Simulation summary

harmonic transition-state theory on rev-vdW-DF2 run on CH3OH* dissociation to CH3* + OH* on Mo(321) with 1.8 acac/nm² preadsorbed, 1.67 nm² cell, acac: acetylacetonate (remark: this method missed its lab check on clean surfaces' barriers; the layer has a lower arrangement that the search missed; the program warned about an electronic state) finished: log10 k_fwd (s⁻¹) at 200 °C = 5.3, log10 k_fwd (s⁻¹) at 300 °C = 6.7, log10 k_fwd (s⁻¹) at 400 °C = 7.8, log10 kb (s⁻¹ per site, unit coverages) at 300 °C = -13.3
r2SCAN with half a core hole run on glassy In2O3, O atom (of a hydroxyl; neighbours In at 2.10 Å (which has 6 O), In at 2.27 Å (6 O), In at 2.48 Å (7 O); H at 0.973 Å; 0.97 Å from the defect) at interstitial H (charge +1; as a hydroxyl; nearest metals In at 2.4 Å, In at 2.4 Å, In at 2.5 Å, In at 2.7 Å and In at 3.5 Å), broadening = 1 eV, energy calibrated to expt. ZnO peak (remark: not checked against measurements; a learned potential made the glass; the structure isn't a minimum in HSE06) finished: O K-edge absorption cross section at the 1st of 2 peaks = 1.09 Mb, peak absorption cross section at the oxygen K edge (2nd peak out of 2) = 1.22 Mb
HSE run on regular Ge-Ge bond near the Ge(001)/GeO2 interface (nitrided GeO2), 1.1 Å into the Ge from interface 2, at a site bonded to 3 Ge + 1 N (remark: one site in one model; one charge is only metastable; this method missed its lab check) finished: E(+2/0) − EV, with EV of Ge = -0.58 eV, distance of the (+2/0) trap level below EC of Ge = 1.24 eV, +2/0 trap level above the valence band edge of amorphous GeO2 = 2.77 eV, energy from the +2/0 transition level up to the amorphous GeO2 CBM = 2.42 eV
r2SCAN+rVV10 run on β-Si3N4(0001) (6.0 OH/nm², 6.0 NH/nm²), F atom (bonded to Mo; one of 5 alike) of intact adsorbed MoF6, coverage = 0.67/nm2 (remark: the surface is metastable, as it has a lower form; a bond of the surface opens) finished: bond distance R(F–Mo) = 1.89 angstrom, height along the surface normal, measured from the adsorbate-free slab's topmost heavy atom = 2.1 angstrom
r²SCAN run on hydrogen interstitial (H_i) in amorphous In-Al oxide with In:Al = 2:1, q = -1, O–H group with O–Al = 1.84, 1.87 Å and H···O = 1.68 Å to the next O (remark: a learned potential made the glass; this method's wavenumbers just missed their lab check) finished: harmonic O-H stretching frequency = 3062 cm^-1, d(O–H) = 0.994 angstrom, Bader charge of the hydrogen atom = 0.63 e
LAK on r2SCAN geometries run on non-crystalline In-Ga oxide of metal composition In:Ga = 2:1, In atom (bonded to 6 O; 3.81 Å from the defect) at interstitial H (charge -1; as a hydroxyl; nearest metals Ga at 2.5 Å, In at 2.6 Å, In at 2.7 Å, Ga at 2.8 Å and In at 3.5 Å) (remark: such values missed their lab check, which had only other elements; a learned potential made the glass; it may ionize in a larger cell; metals trap two of the electrons, and in HSE06 such forms are almost never as stable as charge +1) finished: ¹¹⁵In quadrupole coupling C_Q (eQV_zz/h) = -196 MHz
PBEsol ΔSCF on r2SCAN+rVV10 geometries run on hexagonal La2O3(0001) hydroxylated to 10.0 OH groups/nm², surface O atom (bonded to 3 La, and to Ti of the adsorbate; 1.0 Å below the adsorbate-free surface's top heavy atom) beside the adsorbed product of the step O-H* + TiCl4 → O-TiCl3* + HCl, coverage = 0.83/nm2 (remark: its lab check passed, but had no case like this; one of several forms of this termination; the surface is metastable, as it has a lower form; the substrate's O line converged slowly; the product may have lower forms; a little less sure, as it converged slowly) finished: XPS chemical shift of O 1s from the substrate component = 1.32 eV
r2SCAN+rVV10 run on bilayer of ZrSSe (S-Zr-Se from the bottom) on GaSe midway between AbbA BcA and AbbA CaB stacking, site order bottom to top, uppercase = anion, coherently strained layers (remark: not checked against measurements) finished: total energy with respect to AbbA BcA stacking = 19.25 meV per unit cell, van der Waals gap (distance between facing atomic planes) = 3.276 angstrom, dipole potential step (upper vacuum relative to lower vacuum) = -111.4 mV